Computed values

Crystal, System, Theory, Remark, Result
"freestanding (010)-oriented Hf0.5Zr0.5O2 thin film 4 cation layers thick, cut from the ferroelectric orthorhombic Pca2_1 phase", "polar c axis, alternating Hf/Zr planes, 2 × (O → 2 F) per 27 Å² surface cell on each side", r2SCAN+rVV10, not checked against measurements; it may have no barrier to the lower form; only metastable, "average Bader charge on the cations of cation plane 1, counting from the surface of higher vacuum energy 2.72 e; average Bader charge on the cations of cation plane 2, counting from the surface of higher vacuum energy 2.67 e; average Bader charge on the cations of cation plane 3, counting from the surface of higher vacuum energy 2.68 e; average Bader charge on the cations of cation plane 4, counting from the surface of higher vacuum energy 2.76 e"
"freestanding ZrO2 membrane with (110) faces and 8 cation layers, derived from the tetragonal P42/nmc polymorph", "planes indexed in a 3.6 Å × 3.6 Å × 5.2 Å cell, no surface passivation, after in-plane cell relaxation, using pre-relaxation areas", r2SCAN+rVV10, not checked against measurements, "average net cation charge from Bader analysis in cation layer 1 from the surface, mean of both surfaces 2.60 e; average net cation charge from Bader analysis in cation layer 2 from the surface, mean of both surfaces 2.68 e; average net cation charge from Bader analysis in cation layer 3 from the surface, mean of both surfaces 2.69 e; average net cation charge from Bader analysis in cation layer 4 from the surface, mean of both surfaces 2.69 e"